Formula, Case, Theory, Remark, Result
amorphous HfO2 with 6.7 OH per nm², "reaction O-H* + SiH3Me → O-SiH2Me* + H2 (SiH3Me = methylsilane), 1.19 nm² cell", optB88-vdW//r²SCAN+rVV10, r2SCAN+rVV10 missed its lab check on barriers; one patch of a glass that a learned potential made; other bonds change too, activation barrier from the adsorbed state 0.83 eV; transition-state energy relative to the separated reactants 0.19 eV
Si(111) surface with each topmost Si atom bonded to one H atom, "etch step (*Si)GeF3 + HF(g) → *SiH + GeF4(g) (HF breaking the last Ge-Si back bond), 1.15 nm² cell", rev-vdW-DF2//r²SCAN+rVV10, r2SCAN+rVV10 missed its lab check on barriers; a lower path may exist, activation energy from the adsorbed state 2.01 eV; transition-state energy relative to the separated reactants 1.68 eV; reverse activation energy relative to the adsorbed products 1.38 eV
"NH2/NH3-terminated AlN(0001), with NH2 on 3/4 and NH3 on 1/4 of the topmost Al atoms", "reaction N-H* + MoCp2H2 → N-MoH(C5H5)2* + H2 (MoCp2H2 = bis(cyclopentadienyl)dihydridomolybdenum), 1.00 nm² cell", optB88-vdW//r²SCAN+rVV10, r2SCAN+rVV10 missed its lab check on barriers; a higher saddle may lie on the way; the polar slab has an unscreened field, activation barrier from the adsorbed state 3.48 eV; transition-state energy relative to the separated reactants 2.68 eV
α-cristobalite SiO2(101) slab terminated by 4.9 single Si–OH groups per nm² of surface, "etch step (*O)3Zr(OH) + HF(g) → (*O)3ZrF + H2O(g) (HF replacing OH; Zr in place of the reacting Si atom), 1.63 nm² cell", HSE06-D3(BJ)//r²SCAN+rVV10 with a CCSD(T) cluster correction, r2SCAN+rVV10 missed its lab check on barriers; a barrierless path may exist; a higher saddle may lie on the way; the saddle covers only a later part of the step, "reaction barrier relative to the initial structure of the pathway 0.42 eV; transition-state energy relative to the separated reactants -1.13 eV; overall Ea (max. rise from any state to a later one, incl. desorption) 1.06 eV"
a-Al2O3 slab with 7.2 surface OH per nm², "reaction HfCpCl3 → Hf(C5H5)Cl2* + Cl* (with one of the surface's OH pulled off it and onto the Hf in the product's settled form; HfCpCl3 = trichloro(cyclopentadienyl)hafnium), 1.11 nm² cell", r²SCAN+rVV10, this method missed its lab check on barriers; includes a surface proton's move; one patch of a glass that a learned potential made; other bonds change too; the saddle may be that of another motion; the slab has a lower form, activation barrier from the adsorbed state 0.90 eV
chlorine-terminated Si(001)-2×1 surface, "reaction SiCl2(g) + Cl* → SiCl3* (insertion in a surface bond) at a surface Ge atom next to Si, 2.36 nm² cell", rev-vdW-DF2//r²SCAN+rVV10, not checked against measurements, activation energy from the adsorbed state 0.24 eV; transition-state energy relative to the separated reactants -0.05 eV; reverse reaction barrier 1.61 eV; overall energy barrier (largest rise from any state to a later one) 0.24 eV
a-Si3N4 with 4.3 NH2/nm² and 4.3 NH/nm², "reaction N-H* + Hf(NEtMe)4 → N-Hf(NEtMe)3* + HNEtMe (Hf(NEtMe)4 = tetrakis(ethylmethylamido)hafnium) at a full inhibitor layer of acetic acid (bound by AcOH + NH2* → C2H3O2* + NH3; 4.3 per nm²), 1.16 nm² cell", optB88-vdW//r²SCAN+rVV10, not checked against measurements; crowded by its periodic images; its edge-sharing tetrahedra may be unusually reactive; one patch of a glass that a learned potential made; the slab has a lower form, activation barrier from the adsorbed state 1.94 eV
otherwise H-terminated Ge(110), "reaction GeH3* → GeH* + H2(g) (elimination from an adsorbed fragment; the group's H leaves with one of its own H atoms) at two bonded surface atoms (Ge-GeH3 and Ge-H), 1.36 nm² cell", ωB97M-V//r²SCAN+rVV10, not checked against measurements; a higher saddle may lie on the way; a lower path may exist; the saddle covers only part of the step; the surface rearranged as it relaxed, activation energy barrier (Ea) 1.88 eV; reverse activation energy from the adsorbed products 0.45 eV
clean TiN(100), "reaction [C5H7O2]* + Ru(PhEt)(Et-chd) → [C5H7O2]Ru(PhEt)* + Et-chd (Ru(PhEt)(Et-chd) = (1-ethyl-1,4-cyclohexadiene)(ethylbenzene)ruthenium) at a full inhibitor layer of acetylacetone (enol) (bound by Hacac → C5H7O2* + ½ H2; 3.4 per nm²), less one molecule per cell,, 1.78 nm² cell", r²SCAN+rVV10, "not checked against measurements; a higher saddle may lie on the way; from a constrained structure, not a true saddle; its electronic state is in doubt", activation barrier from the adsorbed state 2.31 eV
Ru(0001) (clean surface), "reaction nPrCOOH → C4H7O2* + H* (by C-H scission; nPrCOOH = butanoic acid), 1.01 nm² cell", RPBE//r²SCAN+rVV10, r2SCAN+rVV10 missed its lab check on barriers, activation barrier from the adsorbed state 1.05 eV; transition-state energy relative to the separated reactants 0.99 eV
ScF3(100) at its fivefold site, "ligand transfer F* + Si(CH3)4 → CH3* + SiF(CH3)3, which hands CH3 to a top Sc atom (originally bonded to 5 F), 1.62 nm² cell", rev-vdW-DF2//r²SCAN+rVV10, r2SCAN+rVV10 missed its lab check on barriers, activation energy from the adsorbed state 1.89 eV; transition-state energy relative to the separated reactants 1.20 eV; reverse activation energy from the adsorbed products 0.87 eV